{"formula": "Ba2MgHgAs4", "sg": "I-4m2", "xc": "mBEEF", "remark": "doubtful: it includes the strain energy of another functional's geometry", "formation energy [eV atom⁻¹]": -0.80}
{"formula": "YPt₂Sn", "sg": "P6₃/mmc, No. 194", "xc": "optB88-vdW", "remark": "doubtful: it includes the strain energy of another functional's geometry", "formation energy [eV atom⁻¹]": -0.98}
{"formula": "Ba2SnSb2", "sg": "Immm", "xc": "PBEsol", "formation energy [eV atom⁻¹]": -0.83}
{"formula": "TiTa₂Se₄", "sg": "C2/m, No. 12", "xc": "PET-OMat-S (machine-learned potential)", "formation energy [eV atom⁻¹]": -0.87}
{"formula": "Sc₄AsS₄", "sg": "C2/m, No. 12", "xc": "rVV10", "remark": "doubtful: it includes the strain energy of another functional's geometry", "formation energy [eV atom⁻¹]": -1.91}
{"formula": "TiVPb₂S₈", "sg": "P3̄m1, No. 164", "xc": "HSE06+D3(BJ)", "remark": "doubtful: it includes the strain energy of another functional's geometry", "formation energy [eV atom⁻¹]": -0.63}
{"formula": "TaVO₄", "sg": "Pmc2₁, No. 26", "xc": "r2SCAN", "formation energy [eV atom⁻¹]": -2.83}
{"formula": "IrCo₂AgAl₄", "sg": "C2/m, No. 12", "case": "ordered C2/m structure", "xc": "BEEF-vdW", "remark": "doubtful: it includes the strain energy of another functional's geometry", "formation energy [eV atom⁻¹]": -0.45}
{"formula": "YAgAl", "sg": "Pnma, No. 62", "xc": "BLYP", "remark": "doubtful: it includes the strain energy of another functional's geometry", "formation energy [eV atom⁻¹]": -0.47}
{"formula": "LiCe₂RuO₆", "sg": "C2/m, No. 12", "xc": "r2SCAN", "remark": "doubtful: it includes the strain energy of another functional's geometry", "formation energy [eV atom⁻¹]": -2.76}
{"formula": "MgRuCo2C", "sg": "P4/mmm", "xc": "PBEsol", "formation energy [eV atom⁻¹]": -0.04}
{"formula": "MnPtCu2", "sg": "P4/mmm", "xc": "r2SCAN", "formation energy [eV atom⁻¹]": -0.33}
{"formula": "PtIn₂SnO₆", "sg": "R3, No. 146", "xc": "HSE06", "formation energy [eV atom⁻¹]": -1.04}
{"formula": "SrCaP₄O₈", "sg": "Cm, No. 8", "xc": "SCAN+rVV10", "remark": "doubtful: it includes the strain energy of another functional's geometry", "formation energy [eV atom⁻¹]": -2.25}
{"formula": "RbIn₂TlSe₄", "sg": "P6̄m2, No. 187", "xc": "PET-OMAD-S (machine-learned potential)", "formation energy [eV atom⁻¹]": -0.65}
{"formula": "La₇O₅F₁₁", "sg": "C2, No. 5", "xc": "SevenNet-l3i5 (machine-learned potential)", "formation energy [eV atom⁻¹]": -3.98}
{"formula": "Sc5AsO4", "sg": "Immm", "xc": "MACE-MPA-0 (machine-learned potential)", "formation energy [eV atom⁻¹]": -2.53}
{"formula": "SrCuSn", "sg": "P63/mmc", "xc": "PET-OMat-S (machine-learned potential)", "formation energy [eV atom⁻¹]": -0.41}
{"formula": "PbCd₂HgSe₄", "sg": "Ama2, No. 40", "xc": "PET-OMat-S (machine-learned potential)", "formation energy [eV atom⁻¹]": -0.44}
{"formula": "Ti₄IrNi₃", "sg": "R3̄m, No. 166", "xc": "PET-OMat-S (machine-learned potential)", "formation energy [eV atom⁻¹]": -0.51}
{"formula": "SrAg₂GeS₂Se₂", "sg": "P1, No. 1", "case": "P1 site ordering, fraction of unlike pairs = 50%", "xc": "PBEsol", "formation energy [eV atom⁻¹]": -0.70}
{"formula": "TaIr₃Al₂", "sg": "P4/mmm, No. 123", "xc": "PET-MAD-S 1.6 (machine-learned potential)", "formation energy [eV atom⁻¹]": -0.93}
{"formula": "Nb₃Al₂Mo₄", "sg": "P3̄m1, No. 164", "xc": "MACE-MPA-0 (machine-learned potential)", "formation energy [eV atom⁻¹]": -0.11}
{"formula": "TiVInC", "sg": "P6₃mc, No. 186", "xc": "PBEsol", "formation energy [eV atom⁻¹]": -0.60}